formula  theory  remark  log10 of the desorption rate constant in s⁻¹ at 200 °C  log10 of the desorption rate constant in s⁻¹ at 300 °C  log10 of the desorption rate constant in s⁻¹ at 400 °C
AlH2I adsorbed on Al/Rh-terminated RhAl(110)  detailed balance with unit sticking on RPBE//rev-vdW-DF2  the same calculation in rev-vdW-DF2 missed its lab check on binding energies; a bond is so stretched that an adsorbate may be little more than its pieces; some starts fell apart, so it may be short-lived  -10.9  -6.2  -3.0
CH$_{4}$ adspecies on the Si termination of tetragonal MoSi$_{2}$(112)  detailed balance with unit sticking on rev-vdW-DF2  this method missed its lab check on binding energies  11.3  11.3  11.3
adsorbed PH$_{3}$ on Co(0001)  detailed balance with unit sticking on RPBE//rev-vdW-DF2  the same calculation in rev-vdW-DF2 missed its lab check on binding energies; some starts fell apart, so it may be short-lived  8.2  9.4  10.2
Al(CH$_{3}$CH(CH$_{2}$)CH$_{3}$)2Br on the Al termination of Al$_{3}$Ti(110)  detailed balance with unit sticking on rev-vdW-DF2  this method missed its lab check on binding energies; some starts fell apart, so it may be short-lived  4.6  7.0  8.7
Al(N(CH$_{3}$)$_{2}$)Cl$_{2}$(ads) on Al$_{3}$Sc(111) terminated by a mixed Al/Sc layer  detailed balance with unit sticking on optB88-vdW//rev-vdW-DF2  the same calculation in rev-vdW-DF2 missed its lab check on binding energies  -3.5  0.2  2.8
AlH3 adsorbed on Al-terminated θ-CuAl2(001)  detailed balance with unit sticking on RPBE//rev-vdW-DF2  the same calculation in rev-vdW-DF2 missed its lab check on binding energies  0.9  3.7  5.6
adsorbed CH$_{2}$CHCHO on Ru(0001)  detailed balance with unit sticking on rev-vdW-DF2  this method missed its lab check on binding energies  -7.6  -3.1  0.0
adsorbed O$_{3}$ on Ir(111)  detailed balance with unit sticking on RPBE//rev-vdW-DF2  the same calculation in rev-vdW-DF2 missed its lab check on binding energies; some starts fell apart, so it may be short-lived  -1.5  1.6  3.7
adsorbed SiHF$_{3}$ on Rh(211)  detailed balance with unit sticking on optB88-vdW//rev-vdW-DF2  the same calculation in rev-vdW-DF2 missed its lab check on binding energies; some starts fell apart, so it may be short-lived  12.4  12.7  13.0
N$_{2}$/NiSi$_{2}$(111) (Si-terminated)  detailed balance with unit sticking on r²SCAN+rVV10//rev-vdW-DF2  the same calculation in rev-vdW-DF2 missed its lab check on binding energies  12.4  12.4  12.4
Al(CH3CH(CH2)CH3)2Cp adsorbed on Al/Ir-terminated IrAl(110)  detailed balance with unit sticking on r²SCAN+rVV10//rev-vdW-DF2  the same calculation in rev-vdW-DF2 missed its lab check on binding energies  -19.9  -12.7  -7.6
WO2Br adsorbed on W(110)  detailed balance with unit sticking on rev-vdW-DF2  this method missed its lab check on binding energies  -37.5  -27.7  -20.9
NO adsorbed on the Co/Si termination of CoSi$_{2}$(110)  detailed balance with unit sticking on r²SCAN+rVV10//rev-vdW-DF2  the same calculation in rev-vdW-DF2 missed its lab check on binding energies  -5.7  -2.0  0.6
ZnCl2 adsorbed on Cu(111)  detailed balance with unit sticking on rev-vdW-DF2  this method missed its lab check on binding energies; some starts fell apart, so it may be short-lived  2.3  4.5  6.0
CH$_{3}$N(CH$_{3}$)CH$_{2}$CHNCH$_{3}$ adsorbed on the Ni/Si termination of NiSi(111)  detailed balance with unit sticking on r²SCAN+rVV10//rev-vdW-DF2  the same calculation in rev-vdW-DF2 missed its lab check on binding energies  -12.0  -6.4  -2.5
Al(CH3CH(CH2)CH3)Cl2 adsorbed on Al-terminated RuAl(100)  detailed balance with unit sticking on r²SCAN+rVV10//rev-vdW-DF2  the same calculation in rev-vdW-DF2 missed its lab check on binding energies  -7.1  -2.6  0.4